DFT results

When randomly distributed Al_Nb substitutional defects in NbAl3 (I4/mmm, No. 139) (6.2 point defects per 100 sites of the D0₂₂ lattice, corresponding to 25% of the niobium sites) is calculated with DFT-PBEsol, the density ρ is 4.11 g cm⁻³ and the relative volume difference from the pristine crystal with the same number of sites (uncertain by 0.5 percentage points or more) is 1.4 %.
We ran r2SCAN+rVV10 on HfO2:Y,Nb (6.25 and 6.25 cat%, respectively) in the monoclinic P21/c phase (on a (001) polar-phase template at -2% epitaxial strain, in its own energetically favored orientation, one Hf28Y2Nb2O64 quasirandom configuration) and found that its density ρ is 9.901 g cm⁻³ and its effective polar-mode frequency is 359 cm^-1.
When solid Ru(tmeda)(acac)2 (molecular crystal, space group P-1, 2 formula units per primitive cell) is calculated with rev-vdW-DF2, the mass density is 1.520 g cm⁻³.
We ran r2SCAN+rVV10 on polar orthorhombic (Pca21) HfO2 with Sc on 6.25% of the cation sites and compensating vacancies on 1.56% of the O sites ((001) film at +3% biaxial strain, one quasi-random Hf30Sc2O63 cell) and found that its density ρ is 9.679 g cm⁻³ and its effective polar-mode frequency is 273 cm^-1.
We ran DFT-PBEsol on non-crystalline OsAl (quenched from the melt) (remark: a learned potential made the glass) and found that its density (ρ) is 12.4 g cm⁻³ and its volume change from the Pm-3m crystal with as many atoms (uncertain by 0.5 points or more) is 8.7 %.
When wurtzite-type GaN with gadolinium substituted on 33.3% of the cation sites ((0001) thin film under +1% biaxial strain, one quasirandom Ga32Gd16N48 supercell) is calculated with r2SCAN+rVV10, the density ρ is 6.911 g cm⁻³, the effective polar phonon frequency for E ⊥ c is 462 cm^-1 and the effective polar phonon frequency (∥ c) is 382 cm^-1.
When wurtzite ZnO with 2.08% of the anions replaced by Se (fully relaxed Zn48O47Se supercell) is calculated with r2SCAN+rVV10, the density ρ is 5.787 g cm⁻³, the effective polar phonon frequency for E ⊥ c is 399 cm^-1 and the effective polar phonon frequency (∥ c) is 377 cm^-1.
We ran r2SCAN+rVV10 on cerium-doped tetragonal-phase ZrO2 (P42/nmc), doping level 6.25% of cation sites (on a (111) polar-phase template at -2% epitaxial strain, in its own energetically favored orientation, one Zr30Ce2O64 quasirandom configuration) and found that its density ρ is 6.213 g cm⁻³ and its effective polar-mode frequency is 217 cm^-1.
We ran r2SCAN+rVV10 on (Al, Ta)-codoped t-HfO2 (P42/nmc) with dopants on 6.25% and 6.25% of cation sites, respectively (on a (001) polar-phase template at 0% epitaxial strain, in its own energetically favored orientation, one Hf28Al2Ta2O64 quasirandom configuration) (remark: the tetragonal cell is distorted, and is tetragonal only on average) and found that its density ρ is 10.103 g cm⁻³ and its effective polar-mode frequency is 279 cm^-1.
We ran r2SCAN+rVV10 on polar orthorhombic Hf0.5Zr0.5O2 with Ce substituting for 6.25% of the cations ((111) thin film under 0% biaxial strain, one quasirandom Hf15Zr15Ce2O64 supercell) and found that its density ρ is 8.161 g cm⁻³ and its effective polar-mode frequency is 300 cm^-1.
We ran r2SCAN+rVV10 on wurtzite-type GaN with boron substituted on 4.17% of the cation sites ((0001) thin film under -3% biaxial strain, one quasirandom Ga46B2N48 supercell) and found that its density ρ is 6.405 g cm⁻³, its effective polar phonon frequency for E ⊥ c is 606 cm^-1 and its effective polar phonon frequency (∥ c) is 573 cm^-1.
When wurtzite Al0.75Sc0.25N with Zr on 12.5% of the cation sites and compensating vacancies on 4.17% of the cation sites (stress-free, one quasi-random Al28Sc12Zr6N48 cell) is calculated with r2SCAN+rVV10, the density ρ is 3.724 g cm⁻³, the effective polar phonon frequency for E ⊥ c is 586 cm^-1 and the effective polar phonon frequency (∥ c) is 412 cm^-1.